Simulation summary

crystal & space group & functional & result \\
\hline
ordered Ba$_{1.5}$Ca$_{0.5}$SnO$_3$ & P$\bar{3}$m1 & r²SCAN & mean atomic volume 19.1 Å³ per atom \\
Na$_3$YBr$_6$ & P2$_1$/c & G0W0 from r2SCAN (with r2SCAN's spin-orbit coupling added) & computed minimum direct band gap (G0W0+SOC) 7.05 eV; computed energy difference between the lowest direct and fundamental quasiparticle gaps (G₀W₀ including spin–orbit coupling) 0.00 eV \\